{"compound": "alpha-AlF3", "space_group": "R-3c", "system": "B on Al's site, with the pure elements as reservoirs", "method": "HSE06", "remark": "not checked against measurements", "energy of defect formation with the Fermi level at the gap centre [eV]": 6.29, "favored charge state for the Fermi level at the gap center [e]": 0.00, "E_form at the VBM (q = +2) [eV]": 3.50, "E_form at the VBM (q = +1) [eV]": 4.53, "E_form at the VBM (q = 0) [eV]": 6.29, "E_form at the VBM (q = -1) [eV]": 15.91}
{"compound": "InAl7N8", "space_group": "Cm", "system": "As on N's site, an ordered alloy, on the 2a site with 4 Al neighbours at a mean 1.94 Å, with the pure elements as reservoirs", "method": "r2SCAN with HSE06 band edges", "remark": "not checked against measurements", "energy of defect formation with the Fermi level at the gap centre [eV]": 4.04, "favored charge state for the Fermi level at the gap center [e]": 0.00}
{"compound": "ordered Sc₀.₁₂₅Al₀.₈₇₅N", "space_group": "#8", "system": "substitutional Ta on the Al site, ordered-alloy cell, site 2a, N coordination number 4, mean distance to these N atoms 1.91 Å, with elemental reference states as the atomic chemical potentials", "method": "r2SCAN with HSE06 band edges", "remark": "not checked against measurements", "energy of defect formation with the Fermi level at the gap centre [eV]": 1.74, "favored charge state for the Fermi level at the gap center [e]": 2}
{"compound": "cubic strontium titanate", "system": "substitutional Zr on the Ti site, Δμi = 0 for all elements, relative to the elemental phases", "method": "r2SCAN with HSE06 band edges", "remark": "not checked against measurements", "energy of defect formation with the Fermi level at the gap centre [eV]": -0.28, "favored charge state for the Fermi level at the gap center [e]": 0.00}
{"compound": "wurtzite CdS", "space_group": "P63mc", "system": "Mo on Cd's site, with the pure elements as reservoirs", "method": "HSE06", "remark": "a hybrid suits this metal reservoir poorly; not checked against measurements", "energy of defect formation with the Fermi level at the gap centre [eV]": 1.67, "favored charge state for the Fermi level at the gap center [e]": 2, "E_form at the VBM (q = +2) [eV]": -0.56, "E_form at the VBM (q = +1) [eV]": 0.75, "E_form at the VBM (q = 0) [eV]": 2.65}
{"compound": "hexagonal boron nitride", "system": "substitutional Ru on the B site, Δμi = 0 for all elements, relative to the elemental phases", "method": "r2SCAN+rVV10 with HSE06 band edges", "remark": "not converged with the cell's size; not checked against measurements", "energy of defect formation with the Fermi level at the gap centre [eV]": 7.69, "favored charge state for the Fermi level at the gap center [e]": 0.00}
{"compound": "cubic yttrium oxide", "system": "substitutional Pt on the Y site, Wyckoff position 24d, 6 O neighbors, mean distance 2.28 Å, chemical potentials referenced to the elemental phases (Δμi = 0)", "method": "rev-vdW-DF2 with HSE06 band edges", "remark": "not checked against measurements", "energy of defect formation with the Fermi level at the gap centre [eV]": 9.49, "favored charge state for the Fermi level at the gap center [e]": -1}
{"compound": "α-germanium telluride", "system": "Pd interstitial, Δμi = 0 for all elements, relative to the elemental phases", "method": "r2SCAN+rVV10 with HSE06 band edges", "remark": "a lower state may be missing; not checked against measurements", "energy of defect formation with the Fermi level at the gap centre [eV]": 0.36, "favored charge state for the Fermi level at the gap center [e]": 0.00}
{"compound": "zinc-blende InAs", "space_group": "F-43m", "system": "Sb on As's site, with the pure elements as reservoirs", "method": "r2SCAN+rVV10 with HSE06 band edges", "remark": "not checked against measurements", "energy of defect formation with the Fermi level at the gap centre [eV]": 0.48, "favored charge state for the Fermi level at the gap center [e]": 0.00}
{"compound": "CuAu-I Ga₀.₅Al₀.₅As", "system": "substitutional Bi on the Ga site, atomically ordered alloy, each species in equilibrium with its pure elemental phase", "method": "rev-vdW-DF2 with HSE06 band edges", "remark": "not checked against measurements", "energy of defect formation with the Fermi level at the gap centre [eV]": 2.24, "favored charge state for the Fermi level at the gap center [e]": 0.00}
{"compound": "rhombohedral bismuth telluride", "system": "substitutional B on the Te site, Wyckoff site 6c, coordinated by 3 Bi and 2 Te at an average distance of 3.36 Å, under the growth conditions most favorable for the defect, Δμ_B = 0 eV and Δμ_Te = -0.45 eV relative to the elements", "method": "r2SCAN+rVV10 with HSE06 band edges", "remark": "not checked against measurements", "energy of defect formation with the Fermi level at the gap centre [eV]": 3.52}
{"compound": "diamond cubic Si", "space_group": "Fd-3m", "system": "interstitial Co, with the pure elements as reservoirs", "method": "rev-vdW-DF2 with HSE06 band edges", "remark": "a lower state may be missing; not checked against measurements", "energy of defect formation with the Fermi level at the gap centre [eV]": 1.41, "favored charge state for the Fermi level at the gap center [e]": 0.00}